[optB88-vdW//rev-vdW-DF2] an adlayer of atomic Si on Ni/Si-terminated NiSi(010) (axes b < a < c), 1.16 nm² cell (remark: not checked against measurements): ΔE_f per adsorbate at 0.9 nm^-2 vs. SiH4(g) and H2(g), mean = -0.34 eV, ΔE_f per adsorbate at 3.5 nm^-2 vs. SiH4(g) and H2(g), mean = -0.35 eV, ΔE_f per adsorbate at 6.9 nm^-2 vs. SiH4(g) and H2(g), mean = -0.36 eV, ΔE_f per adsorbate at 13.9 nm^-2 vs. SiH4(g) and H2(g), mean = -0.25 eV